Computed values

r2SCAN meta-GGA run on Al4NiIr3Y2 (No. 115) finished: cell parameter a = 4.089 Å, lattice parameter c = 10.42 Å
r2SCAN meta-GGA run on Cd3S2Te (No. 8) finished: cell parameter a = 15.97 Å, b lattice parameter = 4.326 Å, lattice parameter c = 10.22 Å
r2SCAN meta-GGA run on chrome carbide (No. 63) finished: cell parameter a = 2.815 Å, b lattice parameter = 9.197 Å, lattice parameter c = 6.851 Å, crystal density = 6.740 g cm⁻³, average distance from each atom to its closest neighbor = 1.960 Å, mean Cr–neighbor distance (4 nearest neighbors) = 2.021 Å [experiment: Cr3C2 (D5_10 type, Pnma): density = 6.7 g/cm³ (X-ray)]
DFT (PBEsol) run on Cd3Pb4SeTe6 (No. 12), Sn_Pb defect (next to 2 Se and 4 Te), Sn doping level: 12.5% finished: cell parameter a = 14.47 Å, b lattice parameter = 4.394 Å, lattice parameter c = 13.11 Å, average distance from the dopant site to its 6 nearest neighbors = 3.094 Å, volume change per atom = -0.587 %